1. TaTi7N4 (#71), dopants on nearby sites: DFT (PBEsol) electronic density of states near the Fermi level (within about 0.4 eV) 0.487 states/eV per atom
2. InGa3As4 (Pm-3m): rSCAN electronic density of states near the Fermi level (within about 0.4 eV) 0.475 states/eV per atom